Calculated properties

At the HSE06 hybrid DFT level, YZrZnCd intermetallic (space group I4/mmm) (remark: without LO-TO splitting) shows a highest zone-center phonon frequency of 188 cm-1.
At the PET-OMat-S (machine-learned potential) level, Cd$_5$MgSe$_2$Te$_4$ (space group P3m1) (remark: without LO-TO splitting) shows a highest zone-center phonon frequency of 259 cm-1.
At the DFT-LDA level, In3Te4 (space group R-3m) (+1.5% uniaxial strain along [1-100]) shows a density of states within about 0.2 eV of the Fermi level of 0.253 states/eV per atom, an energy relative to the unstrained cell of 1.196 meV/atom and a uniaxial stress, positive in tension of 0.859 GPa.
According to HSE06 hybrid DFT, AlSc$_2$Cs$_3$Sb$_3$H$_3$ (space group R3) has a mean electron effective mass of 1.01 m_e.
According to MACE-MPA-0 (machine-learned potential), SiGe$_2$ (space group Imm2) (remark: without LO-TO splitting) has a highest zone-center phonon frequency of 337 cm-1.
At the r2SCAN meta-GGA level, the scandium ruthenium cobalt carbide ScRuCo$_2$C (space group P4/mmm) (+2% biaxial strain in the (001) plane, other dimensions held) shows a density of states within about 0.2 eV of the Fermi level of 0.385 states/eV per atom, a spin polarisation near the Fermi level of -7.62 %, a largest spin moment on one atom of 1.163 μB, an energy relative to the unstrained cell of 13.08 meV/atom and a mean in-plane stress, positive in tension of 8.531 GPa.
At the MS-B86bl level, CuTiP2 (space group P4/nmm) shows a volume of 13.5 Å³/atom.
According to HSE06 hybrid DFT, triclinic K2SeSO8 (space group P1) (remark: doubtful: it relaxed to a cell whose proportions differ from the given one's by over 8%) has a highest zone-centre vibration of the computed cell of 1306 cm⁻¹ and an energy of mixing from KSO4 and KSeO4 in the P-1 structure of 1.733 meV/atom.
At the SCAN level, Y$_2$CuAu intermetallic (space group Fm$\bar{3}$m) shows a formation energy of -0.74 eV/atom.
At the MACE-MPA-0+D3(BJ) (machine-learned potential) level, the magnesium cadmium zinc telluride Mg$_2$CdZn$_3$Te$_6$ (space group P3m1) shows a formation energy of -0.50 eV/atom.
At the GAM level, NaLuSb2O6 (space group R3) (on the lattice of NaLuBi2O6) shows a mean electronic relative permittivity of 4.643, a long-wavelength refractive index (mean over directions) of 2.155 and a birefringence (extraordinary less ordinary index) of 0.021.
According to DFT-LDA, InGa3As4 (space group R3m) has a lowest optical phonon at the zone centre (negative if imaginary) of 39.75 cm⁻¹.